{"compound": "dissociation of Si2H6* into SiH3SiH2* and H* on the Si-terminated C54 TiSi2(111) surface precovered with 15.4 F atoms/nm²", "system": "lateral cell area: 1.36 nm²", "method": "RPBE//rev-vdW-DF2", "remark": "the surface itself rearranges; the layer rearranges into a lower form than its reference; it may split as it lands; the layer has a lower arrangement that the search missed; counts from the reactant's rearranged layer; the top may be too high, as its layer is in a higher form than the reactant's; may include a further rebuilding of the surface; the reactant is unbound in this method, so this means little", "activation energy from the adsorbed reactant [eV]": 2.26}
{"compound": "Ga vacancy (V_Ga) near the heterojunction of pseudomorphic Al0.25Ga0.75N with GaN(0001)", "system": "6.1-Å depth in Al0.25Ga0.75N relative to interface 2, where Al0.25Ga0.75N meets the (000-1) N-face of GaN, 4 bonds to N", "method": "HSE06", "remark": "one site in one model; a metastable level; a broken-symmetry spin state; this method missed its lab check", "position of the vertical +1 → 0 level above the top of the valence band of GaN [eV]": 0.97, "lattice relaxation energy following the vertical +1 → 0 transition [eV]": 0.37, "position of the vertical 0 → +1 level above the top of the valence band of GaN [eV]": 0.24, "lattice relaxation energy following the vertical 0 → +1 transition [eV]": 0.36, "total mass-weighted displacement, +1/0 [amu^½ Å]": 1.4}
{"compound": "baddeleyite (ZrO2)", "system": "aluminum–fluorine defect pair (Al_Zr–F_i), charge -1, spin 1/2, about C1 symmetry, nucleus: O with 1 O at 2.07 Å and 3 Zr at 2.09 to 2.18 Å, 2.07 Å from the atom with the most spin", "method": "PBEsol on HSE06 geometries", "remark": "this charge is never the stable one", "isotropic hyperfine interaction with the oxygen-17 nucleus [MHz]": -35.4, "anisotropic ¹⁷O hyperfine coupling constant b (A∥ = a + 2b) [MHz]": -57.3, "electric quadrupole interaction constant eQV_zz/h of O-17 [MHz]": -4.00, "Voronoi spin population of the atom [electrons]": 0.358}
{"compound": "monoclinic HfO2", "system": "tin–hydrogen defect pair (Sn_Hf–H_i), total magnetic moment 0 μB for q = -1 and 1 μB for q = -2, metastable configuration at q = -1", "method": "r2SCAN", "remark": "one charge is never the lowest (negative U); the pair isn't bound at some charges; from an extrapolated curve; such barriers missed their lab check, and real ones can be far lower", "ΔE_b for electron capture, q = -1 (classical, from potential energy curves along the configuration coordinate) [eV]": 0.09, "Marcus electron-capture barrier, q = -1 [eV]": 0.10}
{"compound": "solid Ni(C9H21Si2)2 (C9H21Si2 has SMILES C[Si](C)(C)C=C[CH-][Si](C)(C)C)", "system": "P21/c molecular crystal, primitive cell of 4 formula units, disorder represented by an ordered model", "method": "r²SCAN-D4//rev-vdW-DF2", "remark": "the same calculation in rev-vdW-DF2 missed its lab check on differences between like compounds", "static sublimation energy without vibrational contributions [kJ/mol]": 110.9, "enthalpy of sublimation at 298 K, estimated as the static sublimation energy minus 2RT [kJ/mol]": 105.9, "D4 contribution to ΔE_sub (static) [kJ/mol]": 83.3}
{"compound": "gas-phase reaction Rh(C2H4)2(acac) + PH3 → RhH(C2H4)2(acac)(PH2)", "system": "acac: acetylacetonate", "method": "PW6B95-D3(BJ)//ωB97X-D3(BJ)", "remark": "the same calculation in ωB97M-V missed its lab check on transition metals' reaction enthalpies", "H(products) − H(reactants) at 298 K [kJ/mol]": 28.1}
{"compound": "rutile SnO2", "space_group": "P4_2/mnm", "system": "gold dopant on a tin site (AuSn), net spin moment: 1 μB for charge 0, 2 μB for charge -1", "method": "HSE06", "remark": "the spin is unsure; such barriers missed their lab check, and real ones can be far lower", "ΔE_b for electron capture, q = 0 (classical, from potential energy curves along the configuration coordinate) [eV]": 0.14, "Marcus electron-capture barrier, q = 0 [eV]": 0.13, "non-radiative hole-capture barrier by Marcus theory, starting from charge state -1 [eV]": 0.51}
{"compound": "amorphous Ga-Zn mixed oxide with a molar Ga-to-Zn ratio of 1:2", "system": "Zn atom (bonded to 4 O; 3.97 Å from the defect) at an O vacancy holding one H (charge -1; as H on metal; the missing O was bonded to 1 Ga and 2 Zn; nearest metals Zn at 1.4 Å, Ga at 1.6 Å, Zn at 2.3 Å, Zn at 3.2 Å and Zn at 3.3 Å)", "method": "HSE06 on r²SCAN geometries", "remark": "such values missed their lab check; a learned potential made the glass; metals trap two of the electrons, and in HSE06 such forms are almost never as stable as charge +1", "⁶⁷Zn NQCC (C_Q) [MHz]": 21.5}
{"compound": "cubic InAl3As4", "space_group": "P-43m", "system": "platinum dopant on an aluminum site (PtAl), atomically ordered alloy", "method": "r2SCAN", "nearest-neighbour Pt–As distance, charge state +1 [Å]": 2.45, "off-center displacement of Pt (charge state +1) [Å]": 0.07, "nearest-neighbour Pt–As distance, charge state 0 [Å]": 2.45, "off-center displacement of Pt (charge state 0) [Å]": 0.10, "nearest-neighbour Pt–As distance, charge state -2 [Å]": 2.46, "off-center displacement of Pt (charge state -2) [Å]": 0.02}
{"compound": "oxidative attack of H2O2 on the Ga–P bond of the Ga(OH)2(H2O)–PH2 cluster model of GaP in water", "system": "multi-step oxidation in 1 M etchant, no added explicit water molecules", "method": "LC-ωPBE-D3(BJ)/SMD//B3LYP-D4", "remark": "this method missed its lab check; the change with temperature is unreliable; B3LYP-D4 and ωB97M-V disagree, so the saddle may be misplaced; the metal has fewer neighbors than in many solids, so may react far more easily than its film; the metal may hold too few waters; ωB97M-V's barriers on metals are below measured ones", "log10 k (Eyring, per bond, k in s⁻¹, 80 °C, 1 M etchant)": -5.7}
{"compound": "2H-AlN", "system": "sulfur–zinc defect pair (SN–ZnAl), charge +1, spin 1/2, about Cs symmetry, nucleus: N with 3 Al at 1.91 Å and 1 Zn at 2.14 Å, with the most spin", "method": "r²SCAN on HSE06 geometries", "remark": "in a test radical the isotropic part was over 25% off the all-electron value", "isotropic hyperfine parameter A_iso of ¹⁴N [MHz]": 29.0, "axial part b of the ¹⁴N hyperfine interaction (A∥ = a_iso + 2b) [MHz]": 24.1}
{"compound": "the gas-phase protolysis SiH2I2 + CH3SH → SiHI2SCH3 + H2", "method": "PW6B95-D3(BJ)//ωB97X-D3(BJ)", "remark": "the same calculation in ωB97M-V missed its lab check on activation energies", "enthalpic barrier at 298 K from infinitely separated reactants along the singlet reaction path [kJ/mol]": 156.7}
{"compound": "gas-phase ion-pair formation e⁻ + Y(NH2)(OiPr)2 → Y(NH2)(OiPr)⁺ + OiPr⁻ + e⁻", "method": "r²SCAN-D4//ωB97X-D3(BJ)", "remark": "not checked against measurements", "0 K thermochemical threshold energy [eV]": 8.32}
{"compound": "SnCl4 on Si(111) terminated by one H atom per surface Si atom", "system": "adsorbed as the whole molecule, 0.87 per square nanometre", "method": "ωB97M-V//r²SCAN+rVV10", "remark": "not checked against measurements", "binding energy to the surface (negative if bound) [eV]": -0.39}
{"compound": "HfZrO4", "space_group": "Pc", "system": "silicon–strontium defect pair (SiHf–SrHf), polar orthorhombic phase, Hf and Zr in alternate (001) planes, charge -1, spin 1/2, about C1 symmetry, nucleus: O with 1 Si at 1.68 Å, 1 Zr at 2.25 Å and 1 Sr at 2.62 Å, 2.07 Å from the atom with the most spin", "method": "HSE06", "remark": "this charge is never the stable one", "smallest-magnitude principal value of the ¹⁷O hyperfine tensor [MHz]": -32.5, "intermediate-magnitude principal value of the ¹⁷O hyperfine tensor [MHz]": -32.6, "largest-magnitude principal value of the ¹⁷O hyperfine tensor [MHz]": -206, "core-polarization contribution to the ¹⁷O isotropic hyperfine coupling constant [MHz]": 48.7}
{"compound": "gas-phase formation of WH2(CH3)4 and SiH3CH3 from WH(CH3)5 and SiH4 via ligand exchange", "method": "r²SCAN-D4//ωB97X-D3(BJ)", "remark": "not checked against measurements", "H(products) − H(reactants) at 298 K [kJ/mol]": -48.5}
{"compound": "clean InP(001)-2×4 with mixed dimers", "system": "reaction InCl(g) → InCl* (adsorption of a growth species), 2.77 nm² cell", "method": "r²SCAN+rVV10", "shortest bond from the adsorbed In to the surface's P [Å]": 2.94, "shortest bond from the adsorbed Cl to the surface's In [Å]": 2.60}
{"compound": "cubic Mo3Si", "space_group": "Pm-3n", "system": "vacancy-mediated chromium diffusion, substitutional on the Mo site, paired with V_Mo", "method": "optB86b-vdW on r²SCAN geometries", "remark": "not checked against measurements; activation energies built on it missed their lab check", "migration energy for three-dimensional diffusion [eV]": 2.56, "E_saddle,max (solute hops) − E_min (solute–vacancy pair) [eV]": 2.56}
{"compound": "vitreous Nb2O5", "system": "reaction Nb-O + H2S → Nb-SH + H-O of one molecule with one Nb-O bond, at a typical Nb–O–Nb linkage of 166°, breaking bond 1.94 Å, target Nb bonded to 7 O, leaving O to 2 Nb", "method": "r²SCAN on r²SCAN+rVV10 geometries", "remark": "not checked against measurements; a learned potential made the glass; the search is unsure in glasses with a metal", "initial-state energy (molecule next to the bond) referenced to the free gas and the bare glass [eV]": 0.86}
{"compound": "Si-Si cleavage reaction between F⁻(aq) and the SiH2(SiH3)-SiH3 cluster model of silicon", "system": "no further explicit waters, etchant at 1 mol/L, associative path", "method": "LC-ωPBE-D3(BJ)/SMD//B3LYP-D4", "remark": "this method missed its lab check; rough, as its top isn't a saddle; with so few waters the barrier may be far off", "ΔG‡(25 °C, largest rise from reactants or any earlier minimum) [kJ/mol]": 66.2, "log10 k (Eyring, per bond, k in s⁻¹, 25 °C, 1 M etchant)": 1.2}
{"compound": "the reaction H2O* → OH* + H* on Ru(10-15) precovered with 2.4 Me-amd per nm²", "system": "1.69 nm² cell, Me-amd: N,N'-dimethylacetamidinate", "method": "r²SCAN+rVV10//rev-vdW-DF2", "remark": "the same calculation in rev-vdW-DF2 missed its lab check on clean surfaces' barriers; any barrier to entering the layer is left out", "E_TS relative to the gas-phase reactant [eV]": -0.08}
{"compound": "β-phase Si3N4(0001) with surface group densities of 6.0 nm⁻² (NH2) and 6.0 nm⁻² (NH)", "system": "reaction N-H* + HfCl4 → N-HfCl3* + HCl (first ligand exchange), lateral cell area of 1.50 nm²", "method": "HSE06-D3(BJ)//r²SCAN+rVV10", "remark": "not checked against measurements", "adsorption energy before reaction (negative if bound) [eV]": -1.53}
{"compound": "vitreous WO3", "system": "reaction W-O + NH3 → W-NH2 + H-O of one molecule with one W-O bond, single site chosen for a low-energy product: bond length 1.83 Å, W under attack with 6 O neighbors, departing O with 2 W neighbors and a bond angle of 112°", "method": "transition-state theory on r²SCAN+rVV10", "remark": "not checked against measurements; a learned potential made the glass; other bonds change too; its cells are open ones, with large voids; the attacked bond doesn't fully break; no tunnelling or back reaction", "decadic logarithm of the kinetic prefactor in s⁻¹ with the zero-point vibrational term at 25 °C": 14.8, "decadic logarithm of the kinetic prefactor in s⁻¹ with the zero-point vibrational term at 400 °C": 13.4, "decadic logarithm of the kinetic prefactor in s⁻¹ with the zero-point vibrational term at 900 °C": 13.1}
{"compound": "otherwise H-terminated Ge(110)", "system": "reaction Si3H8(g) → Si3H7* + H* (dissociative adsorption) at two bonded surface atoms (bare Ge and bare Ge), lateral cell area of 1.36 nm²", "method": "r²SCAN+rVV10", "Si–Ge distance for the bond formed in the reaction, in the product [Å]": 2.39, "H–Ge distance for the bond formed in the reaction, in the product [Å]": 1.54}
{"compound": "rutile GeO2", "space_group": "P42/mnm", "system": "K on Ge's site", "method": "HSE06", "remark": "the host's gap may be too narrow", "transition level ε(2+/-) measured from the VBM [eV]": 0.90, "transition level ε(2+/-) measured down from the CBM [eV]": 2.88}
{"compound": "zinc blende GaP", "system": "magnesium–oxygen defect pair (MgGa–OP), charge -2, Cs symmetry, local vibrational mode: the 2nd highest of 4, shared by the defect's O and Mg", "method": "HSE06 at r²SCAN's lattice", "harmonic vibrational frequency (64-site supercell, single k-point) [1/cm]": 497}
{"compound": "gas-phase dissociation LaCl2(OSiMe3) → LaCl(OSiMe3) + Cl", "method": "PBE0-D3(BJ)//ωB97X-D3(BJ)", "remark": "not checked against measurements", "bond dissociation energy at 0 K [eV]": 5.20}
{"compound": "hexagonal Ta2AlC", "space_group": "P6_3/mmc", "system": "vacancy-mediated osmium diffusion, substitutional on the Al site, paired with V_Al", "method": "r2SCAN", "remark": "this method missed its lab check", "extrinsic diffusion activation energy (fixed vacancy concentration) [eV]": 1.12}
{"compound": "amorphous HfO2 sandwiched between TiN(001) electrodes", "system": "Hf atom (bonded to 6 O at 2.01 to 2.78 Å, 1 F at 2.14 Å and 1 N at 2.73 Å; bonded to the added F; 2.8 Å into the amorphous HfO2 from the electrode's outer plane) at F on O's site (2.0 Å into the amorphous HfO2 from the electrode's outer plane) in a stack", "method": "LAK ΔSCF on r²SCAN geometries", "remark": "atoms' shifts narrowly missed their lab check; one small model of the interface; the stack has a lower, rebuilt form; a final state screened by an electron from the metal, up to 1 eV under the poorly screened one; the oxide's binding energies are probably too high", "shift in Hf 4f core-electron binding energy (CEBE) on going from HfF4 gas (vacuum-level zero) to the solid (Fermi-level zero) [eV]": -7.51}
{"compound": "α-quartz SiO2", "space_group": "P3221", "system": "Os on Si's site, charge -1, spin 3/2, about C2 symmetry, nucleus: Si with 4 O at 1.60 to 1.62 Å, 3.03 Å from the atom with the most spin, mean of 2 alike", "method": "r²SCAN on HSE06 geometries", "remark": "the isotropic part lacks core polarization", "²⁹Si isotropic hyperfine coupling constant [MHz]": -4.13, "²⁹Si anisotropic hyperfine parameter b (with A∥ = a + 2b) [MHz]": -0.74}
{"compound": "amorphous indium gallium zinc oxide with an atomic ratio of In:Ga:Zn = 2:1:3", "system": "O vacancy with one H 2.9 Å away (charge 0; as H on metal; the missing O was bonded to 3 In; the metals nearest to the vacant site are In at 2.1 Å, In at 2.5 Å, In at 2.6 Å, Ga at 2.7 Å and Ga at 3.1 Å)", "method": "r2SCAN", "remark": "not checked against measurements; a learned potential made the glass; the structure isn't a minimum in HSE06; it may ionize in a larger cell; this form is never the stable one in HSE06", "overall ESR hyperfine broadening from In, Ga and H nuclei (standard deviation σ) [mT]": 472.1, "standard deviation of the full EPR spectrum due to In, Ga and H hyperfine splittings excluding the largest-contributing nucleus [mT]": 29.7, "spin-density participation ratio normalised to a cell of about 160 atoms": 0.042}
{"compound": "aqueous ligand substitution [Fe(H2O)6]³⁺ + C6H18N4 → [Fe(C6H19N4)(OH)(H2O)2]³⁺ + 3 H2O", "system": "ligand, in any protonation state: triethylenetetramine", "method": "ωB97M-V/SMD//B3LYP-D4 with no outer waters", "remark": "this method missed its lab check; the method's mean absolute error on like measurements is 9.3 log units", "log10 of the association constant at 25 °C": 35.6, "standard Gibbs free energy of reaction at 25 °C [kJ/mol]": -203.0}